Calculated properties

With PET-MAD-S 1.6 (machine-learned potential), we obtain for Sr2MgPd4Sb3 (P-4m2) a C44 of 22.47 GPa, a Poisson's ratio (Hill) of 0.353, a longitudinal wave velocity of the polycrystalline aggregate of 3.899 km s⁻¹, a polycrystalline shear wave velocity of 1.856 km s⁻¹ and a Debye temperature from elastic constants of 219.4 K. Calculations on Ag2Cu3 (R-3m) with PET-OMat-S (machine-learned potential) yield a C44 of 26.92 GPa, a Poisson's ratio (Hill) of 0.375, a longitudinal wave velocity of the polycrystalline aggregate of 4.071 km s⁻¹, a polycrystalline shear wave velocity of 1.820 km s⁻¹ and a Debye temperature from elastic constants of 251.3 K. With MACE-MPA-0 (machine-learned potential), we obtain for Mn2PdAuSb2 (P-4m2) a C44 of 22.57 GPa, a Poisson's ratio (Hill) of 0.406, a longitudinal wave velocity of the polycrystalline aggregate of 3.459 km s⁻¹, a polycrystalline shear wave velocity of 1.377 km s⁻¹ and a Debye temperature from elastic constants of 167.7 K. Calculations on Y2As (P4/nmm) with PET-MAD-S 1.6 (machine-learned potential) yield a C44 of 48.60 GPa, a Poisson's ratio (Hill) of 0.220, a longitudinal wave velocity of the polycrystalline aggregate of 4.680 km s⁻¹, a polycrystalline shear wave velocity of 2.803 km s⁻¹ and a Debye temperature from elastic constants of 315.4 K. With PBEsol, we obtain for HfMgTi2Sb2 (I4mm) a C44 of 13.17 GPa, a Poisson's ratio (Hill) of 0.360, a longitudinal wave velocity of the polycrystalline aggregate of 4.228 km s⁻¹, a polycrystalline shear wave velocity of 1.978 km s⁻¹ and a Debye temperature from elastic constants of 242.2 K. Calculations on CaTiN2 (I-42d) with MACE-MPA-0 (machine-learned potential) (remark: doubtful: the cell is unstable against strain in DFT) yield a C44 of 57.93 GPa, a Poisson's ratio (Hill) of 0.354, a longitudinal wave velocity of the polycrystalline aggregate of 6.467 km s⁻¹, a polycrystalline shear wave velocity of 3.075 km s⁻¹ and a Debye temperature from elastic constants of 419.6 K. With SevenNet-0 (machine-learned potential), we obtain for Y2AuAg3 (P4mm) a C44 of 20.81 GPa, a Poisson's ratio (Hill) of 0.377, a longitudinal wave velocity of the polycrystalline aggregate of 3.387 km s⁻¹, a polycrystalline shear wave velocity of 1.504 km s⁻¹ and a Debye temperature from elastic constants of 181.0 K. Calculations on InAl4PSb4 (I-4) (at 1 GPa) with PET-OMat-S (machine-learned potential) yield a C44 of 36.94 GPa, a Poisson's ratio (Hill) of 0.284, a longitudinal wave velocity of the polycrystalline aggregate of 4.657 km s⁻¹, a polycrystalline shear wave velocity of 2.556 km s⁻¹ and a Debye temperature from elastic constants of 277.9 K. Calculations on Sr2PtNi3 (R-3m) with MACE-MPA-0 (machine-learned potential) yield a C44 of 36.14 GPa, a Poisson's ratio (Hill) of 0.312, a longitudinal wave velocity of the polycrystalline aggregate of 4.027 km s⁻¹, a polycrystalline shear wave velocity of 2.106 km s⁻¹ and a Debye temperature from elastic constants of 267.8 K. Calculations on BaMgCu5P2 (P4/mmm) with MACE-MPA-0 (machine-learned potential) yield a C44 of 35.97 GPa, a Poisson's ratio (Hill) of 0.312, a longitudinal wave velocity of the polycrystalline aggregate of 4.270 km s⁻¹, a polycrystalline shear wave velocity of 2.232 km s⁻¹ and a Debye temperature from elastic constants of 288.8 K. With MACE-MPA-0 (machine-learned potential), we obtain for In2Al5As6Bi (R3m) a C44 of 16.61 GPa, a Poisson's ratio (Hill) of 0.349, a longitudinal wave velocity of the polycrystalline aggregate of 4.371 km s⁻¹, a polycrystalline shear wave velocity of 2.106 km s⁻¹ and a Debye temperature from elastic constants of 238.3 K. Calculations on TaMn4Al3 (P4/mmm) with PBEsol (remark: doubtful: the cell is unstable against strain in DFT) yield a C44 of 99.33 GPa, a Poisson's ratio (Hill) of 0.302, a longitudinal wave velocity of the polycrystalline aggregate of 6.112 km s⁻¹, a polycrystalline shear wave velocity of 3.255 km s⁻¹ and a Debye temperature from elastic constants of 462.6 K. With PBEsol, we obtain for Ti10Mn8FeMo (I4/mmm) a C44 of 44.99 GPa, a Poisson's ratio (Hill) of 0.356, a longitudinal wave velocity of the polycrystalline aggregate of 6.404 km s⁻¹, a polycrystalline shear wave velocity of 3.032 km s⁻¹ and a Debye temperature from elastic constants of 432.7 K. With PET-OMAD-S+D3(BJ) (machine-learned potential), we obtain for InAl4Sb4As (I-4) a C44 of 35.91 GPa, a Poisson's ratio (Hill) of 0.294, a hardness (Vickers, empirical estimate) of 4.049 GPa, a longitudinal wave velocity of the polycrystalline aggregate of 4.421 km s⁻¹, a polycrystalline shear wave velocity of 2.388 km s⁻¹ and a Debye temperature from elastic constants of 262.2 K. Calculations on Ti5Cr3 (P4/mmm) with PET-OMat-S (machine-learned potential) yield a C44 of 11.42 GPa, a Poisson's ratio (Hill) of 0.409, a longitudinal wave velocity of the polycrystalline aggregate of 5.070 km s⁻¹, a polycrystalline shear wave velocity of 1.989 km s⁻¹ and a Debye temperature from elastic constants of 272.3 K. Calculations on BaTaRhO6 (P312) with r2SCAN yield a C44 of 29.99 GPa, a highest spin moment of any atom of 1.097 μB, a Poisson's ratio (Hill) of 0.342, a longitudinal wave velocity of the polycrystalline aggregate of 4.758 km s⁻¹, a polycrystalline shear wave velocity of 2.331 km s⁻¹ and a Debye temperature from elastic constants of 313.2 K. Calculations on Pb2AlNbO6 (Fm-3m) (keeping the Ba2AlNbO6 lattice) with r2SCAN yield a C44 of 107.1 GPa, a Poisson's ratio (Hill) of 0.269, a longitudinal wave velocity of the polycrystalline aggregate of 5.634 km s⁻¹, a polycrystalline shear wave velocity of 3.167 km s⁻¹ and a Debye temperature from elastic constants of 450.0 K. With MACE-MPA-0 (machine-learned potential), we obtain for Pd3Co3Pt2Ni2 (P4mm) a C44 of 115.5 GPa, a Poisson's ratio (Hill) of 0.308, a longitudinal wave velocity of the polycrystalline aggregate of 4.985 km s⁻¹, a polycrystalline shear wave velocity of 2.625 km s⁻¹ and a Debye temperature from elastic constants of 367.6 K. Calculations on PtZn8 (I4/mmm) with PET-OMAD-S (machine-learned potential) yield a C44 of 28.40 GPa, a Poisson's ratio (Hill) of 0.413, a longitudinal wave velocity of the polycrystalline aggregate of 3.723 km s⁻¹, a polycrystalline shear wave velocity of 1.435 km s⁻¹ and a Debye temperature from elastic constants of 201.7 K. With MACE-MPA-0 (machine-learned potential), we obtain for Ba5As2OSe (P4/mmm) (keeping the Ba5Sb2OSe lattice) a C44 of 15.28 GPa, a Poisson's ratio (Hill) of 0.230, a longitudinal wave velocity of the polycrystalline aggregate of 3.212 km s⁻¹, a polycrystalline shear wave velocity of 1.901 km s⁻¹ and a Debye temperature from elastic constants of 186.4 K. Calculations on ZnHg5S2Te4 (P3m1) with PET-OMat-S (machine-learned potential) yield a C44 of 12.70 GPa, a Poisson's ratio (Hill) of 0.329, a longitudinal wave velocity of the polycrystalline aggregate of 2.839 km s⁻¹, a polycrystalline shear wave velocity of 1.434 km s⁻¹ and a Debye temperature from elastic constants of 150.3 K. Calculations on Co2TaAl (P4/mmm) with PET-OMat-S (machine-learned potential) yield a C44 of 99.93 GPa, a Poisson's ratio (Hill) of 0.314, a longitudinal wave velocity of the polycrystalline aggregate of 5.336 km s⁻¹, a polycrystalline shear wave velocity of 2.778 km s⁻¹ and a Debye temperature from elastic constants of 394.7 K. With MACE-MPA-0 (machine-learned potential), we obtain for SrCa4Mg (P4/mmm) a C44 of 16.34 GPa, a Poisson's ratio (Hill) of 0.268, a longitudinal wave velocity of the polycrystalline aggregate of 4.165 km s⁻¹, a polycrystalline shear wave velocity of 2.344 km s⁻¹ and a Debye temperature from elastic constants of 225.9 K. With MACE-MPA-0 (machine-learned potential), we obtain for Ti2CoCu (P4/mmm) a C44 of 29.25 GPa, a Poisson's ratio (Hill) of 0.424, a longitudinal wave velocity of the polycrystalline aggregate of 4.956 km s⁻¹, a polycrystalline shear wave velocity of 1.796 km s⁻¹ and a Debye temperature from elastic constants of 252.8 K. With PET-OMat-S (machine-learned potential), we obtain for V3Mo5 (P4/mmm) a C44 of 54.02 GPa, a Poisson's ratio (Hill) of 0.351, a longitudinal wave velocity of the polycrystalline aggregate of 6.083 km s⁻¹, a polycrystalline shear wave velocity of 2.917 km s⁻¹ and a Debye temperature from elastic constants of 397.6 K. Calculations on PbCd2Se2Te (P3m1) with PET-OMAD-S (machine-learned potential) yield a C44 of 29.08 GPa, a Poisson's ratio (Hill) of 0.319, a longitudinal wave velocity of the polycrystalline aggregate of 3.353 km s⁻¹, a polycrystalline shear wave velocity of 1.728 km s⁻¹ and a Debye temperature from elastic constants of 195.1 K. With PBEsol, we obtain for ZnIn2GeAs4 (I-42m) a C44 of 40.88 GPa, a Poisson's ratio (Hill) of 0.284, a longitudinal wave velocity of the polycrystalline aggregate of 4.308 km s⁻¹, a polycrystalline shear wave velocity of 2.367 km s⁻¹ and a Debye temperature from elastic constants of 267.7 K. With PET-OMat-S (machine-learned potential), we obtain for Zr2CrN (P63/mmc) (remark: not the ground state) a C44 of 47.43 GPa, a Poisson's ratio (Hill) of 0.260, a longitudinal wave velocity of the polycrystalline aggregate of 5.437 km s⁻¹, a polycrystalline shear wave velocity of 3.095 km s⁻¹ and a Debye temperature from elastic constants of 405.1 K. With PET-MAD-S 1.6 (machine-learned potential), we obtain for In7GaAs5Sb3 (R3m) a C44 of 21.11 GPa, a Poisson's ratio (Hill) of 0.297, a hardness (Vickers, empirical estimate) of 3.605 GPa, a longitudinal wave velocity of the polycrystalline aggregate of 3.848 km s⁻¹, a polycrystalline shear wave velocity of 2.069 km s⁻¹ and a Debye temperature from elastic constants of 221.3 K. Calculations on Li2ReCl6 (P-31m) with rVV10 (remark: not the ground state) yield a C44 of 4.23 GPa, a highest spin moment of any atom of 2.010 μB and a Poisson's ratio (Hill) of 0.283. With PBEsol, we obtain for Pb2I3Br (P-3m1) a C44 of 1.03 GPa. Calculations on Mn4CoIr3 (I4/mmm) with MACE-MPA-0 (machine-learned potential) yield a C44 of 160.9 GPa, a Poisson's ratio (Hill) of 0.310, a longitudinal wave velocity of the polycrystalline aggregate of 5.193 km s⁻¹, a polycrystalline shear wave velocity of 2.724 km s⁻¹ and a Debye temperature from elastic constants of 380.3 K.